DFT results

Task: estimate the ωB97M-V//r2SCAN+rVV10 result for the etch step *HfF4 + *O + HF(g) + HF(g) → *HfF4-F + *O-H + HF(g) (HF splitting its H-F bond over HfF4 and O, with a second HF as the proton's relay) on fluorinated monoclinic HfO2(-111), with 18.3 F per nm² (at a site where one Hf atom starts bonded to O at 1.96, O at 1.98, O at 2.22, F at 2.01, F at 2.05, F at 2.14, F at 2.34 Å, 1.31 nm² cell) (remark: not checked against measurements; a better way to the gas may need less; the product is barely a minimum; the surface is metastable, as it has a lower form).
Answer: E<sub>des</sub> of the gaseous product 0.47 eV

Q: What does r2SCAN+rVV10 give for the etch step (*NH)(*O)Si(OH)2 + H2O(g) + H2O(g) → (*NH)Si(OH)3 + *OH + H2O(g) (H2O breaking the Si-O back bond, with a second H2O as the proton's relay; once the site has reacted with 1 H2O) on Si<sub>2</sub>N<sub>2</sub>O (amorphous, surface groups per nm²: 1.7 NH<sub>2</sub>, 3.4 OH, 3.4 NH) (Si site, reactant r(Si-O) = 1.62, 1.63, 1.66 Å and r(Si-N) = 1.71 Å, rupture of the 1.66 Å bond, A<sub>cell</sub> = 1.18 nm²) (remark: not checked against measurements; a better way to the gas may need less; its edge-sharing tetrahedra may be unusually reactive; one patch of a glass that a learned potential made; one site of one small amorphous model; the surface is metastable, as it has a lower form)?
A: The desorption energy of the gas-phase product is 0.69 eV.

Q: What does HSE06-D3(BJ)//r2SCAN+rVV10 give for the reaction O-H* + InMe2(dmp) → O-InMe(dmp)* + CH4 (first ligand exchange; dmp = 3-dimethylaminopropyl) on (101) face of α-cristobalite (SiO<sub>2</sub>) bearing 4.9 single silanols (≡Si–OH) per square nanometre (simulation cell of area 1.63 nm²) (remark: not checked against measurements; includes a rearrangement after desorption)?
A: The gaseous product desorption energy is -0.27 eV.

Q: What does HSE06-D3(BJ)//r2SCAN+rVV10 give for the etch step *GaCl + *N + HF(g) + HF(g) → *GaCl-F + *N-H + HF(g), where F is shared with Ga and Ga (HF splitting its H-F bond over GaCl and N, with a second HF as the proton's relay) on GaN(0001), with three Cl for every four top Ga atoms (at a site where one N atom starts bonded to Ga at 1.93, Ga at 1.94, Ga at 1.95, Ga at 1.98 Å, 1.05 nm² cell) (remark: not checked against measurements; a better way to the gas may need less; other bonds change too; the polar slab has an unscreened field; the product isn't quite the equation's)?
A: The E<sub>des</sub> of the gaseous product is 0.02 eV.

Task: estimate the ωB97M-V//r2SCAN+rVV10 result for the ligand transfer F* + SiBr(CH3)3 → Br* + SiF(CH3)3, which hands Br to a top La atom (originally bonded to 9 F) on LaF<sub>3</sub> surface with (0001) orientation (cell area 1.33 nm²) (remark: not checked against measurements; includes a rearrangement after desorption).
Answer: E<sub>des</sub> of the gaseous product -0.31 eV

Q: What does r2SCAN+rVV10 give for the etch step (*Si)SiH3 + *Ge-H → *Si-*Ge + SiH4(g) (SiH4 leaving, with a neighbour's H; once the site has reacted with 2 H2) on Si0.5Ge0.5(100)-(2×1), with one H on each dimer atom (at the Si that starts bonded to H at 1.48, H at 1.49, H at 1.49 and Si at 2.35 Å, whose 2.35 Å bond breaks, 1.22 nm² cell) (remark: this method missed its lab check on desorption; a better way to the gas may need less; may include the relief of strain in an etched pit; one random arrangement of the alloy)?
A: The desorption energy of the gas-phase product is 0.18 eV.

Task: estimate the HSE06-D3(BJ)//r2SCAN+rVV10 result for the etch step (*Ge)2(*GeH)Ge(SH) + HF(g) + HF(g) → (*Ge)(*GeH)GeF(SH) + *GeH + HF(g) (HF breaking the Ge-Ge back bond, with a second HF as the proton's relay) on Ge(100)-(2×1):H,SH in which every dimer carries one SH and one H and every SH sits on the same side of the row (initial geometry of the site Ge: Ge–S 2.26 Å, Ge–Ge 2.45, 2.46 and 2.50 Å, 1.28 nm² in-plane cell) (remark: not checked against measurements; a better way to the gas may need less).
Answer: E<sub>des</sub> of the gaseous product 0.43 eV

Task: estimate the rev-vdW-DF2//r2SCAN+rVV10 result for the etch step *AlBr2 + *Br → AlBr3(g) (the Al is an adatom, and takes Br from the terrace) on RuAl(110) with a terrace Br coverage of 1.0 nm⁻² (cell area 1.00 nm²) (remark: not checked against measurements; its electronic state is in doubt; r2SCAN+rVV10's magnetism here may be an artefact).
Answer: E<sub>des</sub> (from the most stable adsorbed form found) 2.82 eV